formula  case  theory  remark  result
(101)-oriented alpha-cristobalite SiO<sub>2</sub> with 4.9 Q3 Si-OH surface sites per nm²  band of the bend of OH bonded to Si (mixed with the motion of the slab's own bonds; Si-O stretch of OH bonded to Si; the lower in wavenumber of 2 such; one mode per cell) at the reacting site after the step Mg-O-H* + HfCl4 → Mg-O-HfCl3* + HCl (earlier: MgCp2 binds at O-H and loses Cp as CpH, then H2O replaces the grafted group's Cp with OH, releasing CpH), 1.6 nm² cell  r2SCAN+rVV10  not checked against measurements; the product may have lower forms; less sure, as it couples to atoms that were held  integrated IR absorption intensity per cell, polarised along the surface normal 0.0 km/mol
Si(100)-(2×1), with one OH and one H on each dimer, and every OH on the same side of the row  band of the Hf-N stretch of N bonded to two C and Hf (3 modes per cell) at the reacting site after the step O-H* + Hf(NEtMe)4 → O-Hf(NEtMe)3* + HNEtMe, 1.2 nm² cell  DFT (PBEsol)  not checked against measurements; the product may have lower forms; rough, from few k-points  infrared intensity per cell, sum of the two in-plane polarizations 91 km/mol
clean Ru(0001)  band of the C-H stretch of CH3 bonded to N (the higher in wavenumber of 2 such; 2 modes per cell) at the reacting site before the step NMe2* → MeN=CH2* + H* (earlier: NMe2 is adsorbed alone), 1.0 nm² cell  rev-vdW-DF2  not checked against measurements  integrated IR absorption intensity per cell, polarised along the surface normal 47 km/mol
amorphous InGaZnO4 with 6.9 OH per nm²  band of the rock of CH3 bonded to N (mixed with the umbrella of CH3 bonded to Si; the highest in wavenumber of 4 such; one mode per cell) at the reacting site before the step O-H* + O-SiMe2(NMe2)* → (O)2SiMe2* + HNMe2 (earlier: SiMe2(NMe2)2 binds at O-H and loses NMe2 as HNMe2), 1.2 nm² cell  DFT (PBEsol)  not checked against measurements; one small patch, and a learned potential made the glass  integrated IR absorption intensity per cell, polarised along the surface normal 0.1 km/mol